First-principles data

According to PET-OMAD-S (machine-learned potential), SrAuPtSi2 (I-4m2) (remark: without LO-TO splitting) has a top optical phonon of 348 cm-1. At the DFT (PBEsol) level, Fe2GeS4 (iron germanium sulfide) (I-42m, no. 121) shows a density of 3.926 g/cm³, a mean distance to the nearest neighbour of 2.205 Å, a lattice constant a of 5.073 Å, a lattice constant c of 10.28 Å and a mean distance from the Fe site to its 4 nearest neighbours of 2.191 Å.